First-principles data

Q: What does HSE06 hybrid DFT give for Cs2MgMnAg2S4 (C222)?
A: The net magnetization is 0.50 μB per atom.

Q: What does r2SCAN meta-GGA give for rhombohedral ZnMn2CrO6 (R3, No. 146) (+1.5% (0001) biaxial strain, out-of-plane dimension fixed)?
A: The net magnetization is 0.40 μB per atom.

Q: What does AM05 give for monoclinic Co3Pt7 (C2/m, No. 12)?
A: The net magnetization is 0.77 μB per atom.

Task: estimate the r2SCAN meta-GGA result for rhombohedral BaMoF6 (R-3, No. 148).
Answer: net magnetization 0.25 μB per atom